Relaxed structures from a DFT study of the gas-phase ligand exchange SiH3N(CH3)2 + BBr3 → SiH2BrN(CH3)2 + BHBr2

They can include metastable forms and fragments. Learned potentials proposed many of the starting structures.

A free molecule (1 Br, 2 C, 8 H, 1 N and 1 Si atoms, singlet), relaxed in ωB97X-D3(BJ):
13
pbc="F F F"
C 0.32 1.391 -0.417
H 0.576 1.998 0.465
H 1.244 1.236 -1.006
H -0.386 1.972 -1.035
N -0.284 0.134 -0.006
C -0.671 -0.72 -1.117
H -1.136 -1.645 -0.744
H -1.409 -0.205 -1.756
H 0.193 -1 -1.748
Si 0.11 -0.548 1.499
H -0.846 -1.632 1.809
H 0.149 0.516 2.524
Br 2.14 -1.496 1.531

The products' complex (1 B, 3 Br, 2 C, 9 H, 1 N and 1 Si atoms, singlet), relaxed in ωB97X-D3(BJ):
17
pbc="F F F"
C 1.424 -0.523 0.368
H 1.452 -0.932 1.388
H 1.663 -1.322 -0.341
H 2.149 0.294 0.266
N 0.046 -0.008 0.116
C -0.134 1.247 0.907
H 0.11 1.037 1.956
H -1.177 1.574 0.837
H 0.536 2.028 0.518
Si -0.299 0.367 -1.643
H -1.058 -1.084 1.815
H -0.643 -0.854 -2.372
H -1.206 1.515 -1.722
Br 1.622 1.122 -2.47
B -1.047 -1.091 0.618
Br -2.821 -0.466 -0.136
Br -0.616 -2.903 -0.107
